DFT results

With r2SCAN, we obtain for intermetallic NbAu2(001) surface (space group Cmcm) (7.2 Å slab) a workfunction of 4.88 eV. Calculations on the (100) surface of RuRh3 (space group I4/mmm) (5.7 Å film) with r2SCAN yield a workfunction of 4.92 eV. With GAM, we obtain for intermetallic Sr2Pt2In(010) surface (space group C2/c) (5.9 Å slab) a workfunction of 2.98 eV. Calculations on the (11-20) surface of SrAu3 (space group R-3m) (11.7 Å film) with r2SCAN yield a workfunction of 4.06 eV. Calculations on intermetallic Ca3Pd2Sn3(010) surface (space group C2/m) (11.5 Å slab) with HSE12s yield a workfunction of 4.02 eV. With rev-vdW-DF2, we obtain for a (001) film of WMoIrAg (about 10 Å thick (on the ordered crystal's own axes), with Ru for the outermost Mo) a workfunction of 5.12 eV. Calculations on the (10-10) surface of yttrium aluminum silicide (YAlSi) (space group P-62m) (12.1 Å slab) with LDA yield a workfunction of 3.29 eV. Calculations on the (11-20) surface of Ba3Ca (space group P-6m2) (8.4 Å film) with r2SCAN (remark: doubtful: a label or description may not fit the structure that was computed) yield a workfunction of 2.36 eV. Calculations on a (10-10)-oriented film of manganese copper germanide (Mn3Cu4Ge2) (around 12 Å in thickness, indices relative to the ordered structure's axes, outermost Cu exchanged for Ni) with PBEsol yield a workfunction of 4.55 eV. Calculations on the (001) surface of rhenium chromium oxide (ReCr2O6) (space group P42/mnm) (9.0 Å slab) with vdW-DF-C09 yield a workfunction of 3.80 eV. Calculations on intermetallic Pt7Ag5(001) surface (space group C2/m) (6.9 Å slab) with LDA yield a workfunction of 5.85 eV. Calculations on a (101)-oriented film of intermetallic Ca4PtAu (~12 Å thick ({111} of the parent cubic lattice), outermost Ca replaced by Y) with HSEsol+SOC yield a workfunction of 2.81 eV. Calculations on a (010) film of TaRu (about 10 Å thick, with Co for the outermost Ru) with HSE12s (remark: doubtful) yield a workfunction of 5.00 eV. Calculations on the (100) surface of gold tin antimonide (AuSn5Sb4) (space group I4/mmm) (4.2 Å slab) with PBEsol yield a workfunction of 4.50 eV. Calculations on the (010) surface of ScPtGa (space group Pnma) (6.5 Å film) with PBEsol yield a workfunction of 4.41 eV. With PBEsol, we obtain for intermetallic CrIr3(111) surface (space group Pm-3m) (4.4 Å slab) a workfunction of 5.36 eV. With r2SCAN+SOC, we obtain for ordered LaGa0.8Al0.2(101) surface (space group P4/mmm) (10.9 Å slab) a workfunction of 3.17 eV. With r2SCAN, we obtain for intermetallic RhAl3(0001) surface (space group P63/mmc) (15.5 Å slab) a workfunction of 3.99 eV. With optB88-vdW, we obtain for intermetallic CaCuBi(110) surface (space group F-43m) (4.7 Å slab) a workfunction of 3.06 eV. With PBEsol, we obtain for the (010) surface of hafnium molybdenum antimonide (HfMoSb4) (space group Cm) (7.2 Å slab) a workfunction of 4.41 eV. Calculations on intermetallic SrRhSn(100) surface (space group P4/nmm) (9.0 Å slab) with MS-PBEl yield a workfunction of 2.97 eV. With HSE06, we obtain for a (110)-oriented film of intermetallic HfPtPb (~11 Å thick, outermost Pb replaced by Sn) (remark: doubtful: this k-mesh is coarse for a metal) a workfunction of 4.38 eV. Calculations on intermetallic Ga8Al3(100) surface (space group C2/m) (12.8 Å slab) with PBEsol+SOC yield a workfunction of 4.33 eV. Calculations on intermetallic CrIr5(10-10) surface (space group P-62m) (4.1 Å slab) with PBEsol yield a workfunction of 5.25 eV. With PBEsol, we obtain for the (010) surface of lanthanum platinum silicide (La2PtSi2) (space group C2/m) (8.6 Å slab) a workfunction of 3.36 eV. With r2SCAN, we obtain for intermetallic La2Pd2In(100) surface (space group P4/mbm) (11.7 Å slab) a workfunction of 2.77 eV. Calculations on intermetallic Rh8Pt(110) surface (space group I4/mmm) (11.4 Å slab) with TM yield a workfunction of 5.20 eV. With PBEsol, we obtain for a (11-20)-oriented film of intermetallic YAu2In (film thickness ~9 Å, plane indexed on the ordered lattice) a workfunction of 4.15 eV. Calculations on the point defect Hf(Zr) (next to 6 Te) in a sheet of ordered ZrSe0.5Te1.5 (sublattice concentration 1/12) with WC (remark: doubtful) yield a workfunction of 5.00 eV. With PBEsol, we obtain for a (11-20)-oriented film of barium yttrium zinc germanide (BaYZn2Ge2) (around 8 Å in thickness, indices relative to the ordered structure's axes, outermost Zn exchanged for Hg) a workfunction of 3.84 eV. Calculations on the (10-10) surface of LaScCu4 (space group P6/mmm) (7.3 Å film) with rev-vdW-DF2 yield a workfunction of 3.99 eV. Calculations on the (010) surface of yttrium hafnium phosphide (Y5HfP6) (space group C2/m) (5.9 Å slab) with r2SCAN yield a workfunction of 3.25 eV.